Computed values

Task: estimate the r2SCAN+U shifted to the HSE06 gap result for orthorhombic potassium hypochromate (space group #42).
Answer: refractive index n (λ → ∞) 1.72, high-frequency dielectric constant ε∞ 2.97, n at 589 nm 1.76, birefringence in the long-wavelength limit 0.036, optical birefringence at 589 nm 0.040 and energy at which direct absorption first reaches 1 per micrometre 4.10 eV

Q: What does r2SCAN+rVV10 shifted to the HSE06 gap give for rhombohedral Ba2AsBr (space group #166)?
A: The refractive index n (λ → ∞) is 2.37, the high-frequency dielectric constant ε∞ is 5.62, the n at 589 nm is 2.73, the birefringence in the long-wavelength limit is 0.024, the optical birefringence at 589 nm is 0.020 and the energy at which direct absorption first reaches 1 per micrometre is 1.79 eV.

Task: estimate the r2SCAN+rVV10 shifted to the HSE06 gap result for tetragonal Fr2PtH4 (space group #139).
Answer: refractive index n (λ → ∞) 1.83, high-frequency dielectric constant ε∞ 3.34, n at 589 nm 1.89, birefringence in the long-wavelength limit 0.002, optical birefringence at 589 nm 0.020 and Abbe number 18

Q: What does r2SCAN shifted to the HSE06 gap give for parawollastonite (CaSiO3) (space group P21/c)?
A: The refractive index n (λ → ∞) is 1.62, the high-frequency dielectric constant ε∞ is 2.63, the n at 589 nm is 1.63, the birefringence in the long-wavelength limit is 0.011, the optical birefringence at 589 nm is 0.012 and the Abbe number is 69.
In experiments on CaSiO3 (P21/c), the refractive index is 1.63 (wollastonite, monoclinic, at 589 nm, mean index, natural mineral) and the size of the birefringence is 0.015 (wollastonite, monoclinic, at 589 nm, mean value, natural mineral).

Q: What does r2SCAN+U shifted to the HSE06 gap give for Sc2AlVO6 (space group R3)?
A: The refractive index n (λ → ∞) is 2.00, the high-frequency dielectric constant ε∞ is 3.99, the n at 589 nm is 2.04, the birefringence in the long-wavelength limit is 0.060, the optical birefringence at 589 nm is 0.064 and the Abbe number is 34.

Task: estimate the r2SCAN+rVV10 shifted to the HSE06 gap result for Ca2ZrSe4 (space group Pbam).
Answer: refractive index n (λ → ∞) 2.67, high-frequency dielectric constant ε∞ 7.15, n at 589 nm 3.19, birefringence in the long-wavelength limit 0.135, optical birefringence at 589 nm 0.695 and energy at which direct absorption first reaches 1 per micrometre 1.96 eV

Task: estimate the r2SCAN+rVV10 shifted to the HSE06 gap result for triclinic antimony thiophosphate (space group #2).
Answer: refractive index n (λ → ∞) 2.52, high-frequency dielectric constant ε∞ 6.37, n at 589 nm 2.72, birefringence in the long-wavelength limit 0.185, optical birefringence at 589 nm 0.250 and energy at which direct absorption first reaches 1 per micrometre 2.88 eV

Task: estimate the r2SCAN+rVV10 shifted to the HSE06 gap result for monoclinic Ba6Bi2SbP (space group #14).
Answer: refractive index n (λ → ∞) 2.91, high-frequency dielectric constant ε∞ 8.47, n at 589 nm 4.04, birefringence in the long-wavelength limit 0.099, optical birefringence at 589 nm 0.278 and energy at which direct absorption first reaches 1 per micrometre 1.28 eV